{"compound": "AlCl3(a) → AlCl2(a) + Cl(a) on RuAl(110)-Al/Ru", "method": "harmonic transition-state theory on RPBE//rev-vdW-DF2", "remark": "it probably has a faster way to split", "log10(k_1/s⁻¹), forward step, T = 200 °C": 10.9, "log10(k_1/s⁻¹), forward step, T = 300 °C": 11.2, "log10(k_1/s⁻¹), forward step, T = 400 °C": 11.5, "log10 of the backward rate constant in site⁻¹ s⁻¹ at 300 °C and unit coverages": 11.2, "log10 of the probability of reaction per surface impingement from the gas at 300 °C": 0.0}
{"compound": "transition state for diffusion of H into the Si-terminated MnP-type RhSi(011) surface", "system": "axes b < a < c, the most weakly bound atom of an adsorbed layer of 10.1 H atoms/nm² (8 per cell), with the others left on the surface, between its most stable site up to 2.15 Å deep and that 2.15 to 4.3 Å deep", "method": "rev-vdW-DF2", "maximal host-lattice displacement u_max produced jointly by all H atoms in the cell [angstrom]": 0.30, "host-lattice strain energy per cell due to all H atoms [eV]": 1.00}
{"compound": "dangling bond on an As atom back-bonded to two Ga atoms close to the As-terminated GaAs(001)/Al2O3 interface", "system": "0.7 Å into the GaAs from interface 1, the upper As-terminated (001) face of GaAs against Al2O3, total charge 0, reaction: among the atoms of As-H + HF, a step that breaks As-H and F-H and forms As-As and H-H", "method": "r2SCAN+rVV10", "remark": "one path at one site in one model; the start was held apart, and is no minimum; not checked against measurements", "energy difference between final and initial states, E_f − E_i [eV]": -1.36}
{"compound": "reaction SiH2Cl2* → SiHCl2* + H* on Si-terminated IrSi(011) (axes b < a < c) precovered with 2.5 CH2CHCH2 per nm²", "system": "simulation cell of 1.57 nm² in the surface plane", "method": "harmonic transition-state theory on RPBE//rev-vdW-DF2", "log10 of the backward rate constant in site⁻¹ s⁻¹ at 300 °C and unit coverages": -3.5, "log10 of the reactive sticking coefficient at 300 °C, neglecting site blocking by the layer": -18.0}
{"compound": "low-density amorphous InGaZnO4 (4.75 g/cm³)", "system": "O atom (of those within 4 Å) whose 1s level changes most at an O vacancy (charge +2)", "method": "HSE06 ΔSCF on r2SCAN geometries", "remark": "not checked against measurements; a learned potential made the glass; without the cell's charged background, about 0.2 eV higher per unit of positive charge; some sites aren't minima in HSE06; some sites include a lasting rearrangement of the glass", "ΔE_B(O 1s) averaged over the 6 sites with a first coordination shell of 1 In and 2 Ga, measured from the mean O value in the film without defects [eV]": 0.78}
{"compound": "WS2 multilayer of 5 layers stacked AbA CaC AbA BaB AcA", "system": "stacking listed bottom to top, anions in uppercase", "method": "optB86b-vdW", "remark": "not checked against measurements; this method probably binds layers somewhat too strongly", "E_b per interface [meV Å⁻²]": 25.17}
{"compound": "amorphous In-Zn mixed oxide with a molar In-to-Zn ratio of 1:5", "system": "O atom (neighbours Zn at 2.07 Å (which has 4 O), In at 2.11 Å (4 O), In at 2.12 Å (4 O), Zn at 2.23 Å (4 O); 2.32 Å from the defect) at an O vacancy (charge +2; the missing O was bonded to 3 In and 1 Zn; nearest metals In at 2.3 Å, In at 2.4 Å, In at 2.7 Å, Zn at 2.8 Å and Zn at 3.2 Å), broadening of 1 eV, energy axis shifted so the ZnO peak matches experiment", "method": "r2SCAN with a full core hole", "remark": "such values missed their lab check; a learned potential made the glass", "leading-edge position of the O K-edge XAS at σ_abs = 0.25 Mb [eV]": 531.24, "center of gravity of the O K-edge absorption from 528 to 548 eV [eV]": 538.11, "position of the 1st of 4 absorption peaks at the O K edge [eV]": 534.1, "O K-edge photoabsorption peak location (no. 2 of 4) [eV]": 535.9, "O K-edge absorption peak energy (3rd of 4 peaks) [eV]": 544.7, "energy position of peak 4 of 4 in the O K-edge X-ray absorption near-edge structure [eV]": 546.8}
{"compound": "interstitial hydrogen near the interface of an Al2O3 layer on In-terminated InP(001)", "system": "9.1 Å into the InP from interface 1, the upper cation-terminated (001) face of InP against Al2O3, bonded to 1 P at charge +1, bonded to 1 In at charge -1", "method": "HSE06", "remark": "one site in one model; a metastable level; its depth differs with its charge; this method missed its lab check; includes rebonding", "vertical CTL from q = 0 to q = -1 with respect to the InP VBM [eV]": 1.88, "Franck-Condon shift in the final state of the 0 → -1 charge transition [eV]": 0.89, "vertical CTL from q = -1 to q = 0 with respect to the InP VBM [eV]": 0.04, "Franck-Condon shift in the final state of the -1 → 0 charge transition [eV]": 0.94, "ΔQ = (Σ m_i ΔR_i²)^½ between charge states 0 and -1 [amu^½ Å]": 8.4}
{"compound": "a regular Si atom (as a self-trapping site) near the interface of SiO2 on Si(001) (model 3)", "system": "3.4 Å into the amorphous SiO2 from interface 2, at a site bonded to 4 O", "method": "HSE06", "remark": "one site in one model", "total spin moment in charge state 0 [μ_B]": 0.00}
{"compound": "centrosymmetric orthorhombic (Pbcn) HfO2 with Y dopants on 6.25% and Mo dopants on 3.12% of the metal sites", "system": "0 GPa, Hf29Y2MoO64 quasirandom supercell, single configuration", "method": "HSE06 on r2SCAN+rVV10 geometries", "remark": "not checked against measurements", "ΔE relative to the polar Pca2_1 phase [meV per formula unit]": -5.3}
{"compound": "amorphous In-Zn mixed oxide with a molar In-to-Zn ratio of 1:3", "system": "O atom (bonded to 1 In and 3 Zn; 3.84 Å from the defect) (the lower in coupling of 2 such) at an O vacancy (charge +2; the missing O was bonded to 4 Zn; nearest metals Zn at 2.2 Å, Zn at 2.4 Å, Zn at 2.5 Å, Zn at 2.8 Å and Zn at 3.5 Å)", "method": "LAK on r2SCAN geometries", "remark": "such values missed their lab check; a learned potential made the glass", "¹⁷O quadrupolar coupling constant C_Q [MHz]": -2.33}
{"compound": "WN (tungsten mononitride)", "space_group": "Pm-3m", "system": "point defect Br_i, Br pushes one N aside and takes its lattice position, HBr/H2 atmosphere at 1 bar of each gas, barring compound formation", "method": "PBEsol on rescaled r2SCAN geometries", "remark": "not checked against measurements; the lowest interstitial has a host atom off its site, which may take a high barrier to reach; in the undisturbed crystal it would dissolve less, bind to vacancies much more strongly and perhaps move faster; the small cell strains the interstitial, raising its energy", "base-10 logarithm of the solid solubility of bromine at 100 °C in atoms per matrix atom": -77.7, "base-10 logarithm of the solid solubility of bromine at 400 °C in atoms per matrix atom": -45.1, "base-10 logarithm of the solid solubility of bromine at 800 °C in atoms per matrix atom": -29.9}
{"compound": "H abstraction from BH3* forming BH2* and H* on Rh(111) functionalized with 1.9 acac per nm²", "system": "1.57 nm² cell, acac: acetylacetonate", "method": "harmonic transition-state theory on r2SCAN+rVV10//rev-vdW-DF2", "remark": "the same calculation in rev-vdW-DF2 missed its lab check on clean surfaces' barriers; any barrier to entering the layer is left out; the slab's lower magnetic state isn't used", "log10 of the reactive sticking coefficient at 300 °C, neglecting site blocking by the layer": 0.0}
{"compound": "fluorinated monoclinic ZrO2(-111) at a coverage of 18.0 F nm⁻²", "system": "recoil ejection of F from the surface, F on top of the slab with 1 F-Zr bond to the surface, kicked 25° off the outward normal along a random unobstructed azimuth, 1.33 nm² lateral cell, 0 K", "method": "r2SCAN molecular dynamics", "remark": "not checked against measurements; a weaker kick sends it skimming sideways, and might free it in the end; from the kinematics of one elastic head-on hit from behind, so not a sputtering threshold", "E_min for He ions to deliver the threshold recoil [eV]": 14.6, "E_min for Ne ions to deliver the threshold recoil [eV]": 8.38, "E_min for Ar ions to deliver the threshold recoil [eV]": 9.59, "E_min for Kr ions to deliver the threshold recoil [eV]": 13.9, "E_min for Xe ions to deliver the threshold recoil [eV]": 19.0, "knock-on threshold (incident electron energy) [keV]": 68.0}
{"compound": "cubic yttrium oxide", "system": "point defect Sc_Y, lowest formation energy configuration for each q", "method": "HSE06", "remark": "the supercell may bias an open shell's anisotropy; not checked against measurements", "Fermi level above E_V at which the stable charge state changes between +1 and 0, for a hydrostatic volume change of -1.5% [eV]": 0.234, "Fermi level above E_V at which the stable charge state changes between +1 and 0, for a hydrostatic volume change of +1.5% [eV]": 0.285, "charge transition level ε(+1/0) relative to the VBM at -2% biaxial strain in the (001) plane, most favorable defect orientation [eV]": 0.305, "CTL (+1/0) from the valence band edge at -1% strain, [110] uniaxial loading, most favourable orientation [eV]": 0.266, "CTL (+1/0) from the valence band edge at +1% strain, [110] uniaxial loading, most favourable orientation [eV]": 0.268}
{"compound": "fluorinated wurtzite ZnO(0001), with 5.6 bridging F per nm²", "system": "reacted acetic acid (split into C2H3O2 (on Zn) and H (on F)), 0.92 nm⁻² coverage", "method": "r2SCAN on r2SCAN+rVV10 geometries", "remark": "the slab has an unscreened polarization field; other products may be lower", "adsorbate-induced vacuum level shift relative to the adsorbate-free surface [eV]": -0.21}